DFT-PBEsol run on antipolar orthorhombic (Pbca) HfO2 with Gd on 6.25% of the cation sites, Sc on 6.25% of the cation sites and compensating vacancies on 3.12% of the O sites, stress-free, one quasi-random Hf28Gd2Sc2O62 cell (remark: not checked against measurements) finished: energy relative to the polar Pca21 phase = -5.5 meV per formula unit
DFT (LDA) run on P42/nmc-phase Hf₀.₅Zr₀.₅O₂ with 6.25% Sn cation substitution and uncompensated vacancies on 1.56% of the O sites, fully relaxed, single Hf₁₅Zr₁₅Sn₂O₆₃ SQS (remark: the same calculation in r2SCAN+rVV10 missed its lab check) finished: energy relative to the polar Pca21 phase = 27.6 meV per formula unit